r²SCAN gives Sc₃Ru₂Cd in P4/mmm a wavenumber of the lowest-lying optical phonon at the Brillouin zone centre (negative if imaginary) of 80.21 cm⁻¹. PET-OMat-S (machine-learned potential) predicts that L12-ordered Au₃Cu (+1.2% shear strain between [110] and [001]) has a wavenumber of the lowest-lying optical phonon at the Brillouin zone centre (negative if imaginary) of 73.16 cm⁻¹.